First-principles data

Within r2SCAN+rVV10, C12H16N2O12 (No. 2) is found to have an energy above hull of 190 meV/atom, a cohesive energy of 4.78 eV/atom and a density of 1.75 g/cm³. Within r2SCAN, Pt3Ga2Ge (No. 11) is found to have an interband ε2 (0.5 eV) of 52, an interband ε2 (0.75 eV) of 31, an interband ε2 (1 eV) of 28, an interband ε2 (1.25 eV) of 29, an interband ε2 (1.5 eV) of 26 and an interband ε2 (2 eV) of 21. Mg5Pd4In4 (I4/m) was studied in r2SCAN, where its mean Bader basin volume (Mg) equals 6.8 Å³, its mean Bader basin volume (Pd) equals 30.1 Å³ and its mean Bader basin volume (In) equals 24.2 Å³. Within r2SCAN, ordered Mg0.5Zn2.5Pd (No. 55) is found to have a field gradient Vzz (Mg) of 0.82 ×10²¹ V/m², a field gradient's asymmetry (Mg) of 0.06, a quadrupole coupling size (Mg) of 3.93 MHz, a highest NQR line (Mg) of 1.18 MHz, a field gradient Vzz (Pd) of -0.67 ×10²¹ V/m² and a field gradient's asymmetry (Pd) of 0.45.